First-principles data

Ti7Rh(100) surface (Immm, No. 71), 4.6 Å thick | HISS | near-Fermi-level density of states (DOS, window half-width ≈ 0.2 eV) 0.672 states/eV per atom
Rb2ZnGe (Cmcm) | PET-OMAD-S+D3(BJ) (machine-learned potential) | enthalpy of formation -0.11 eV/atom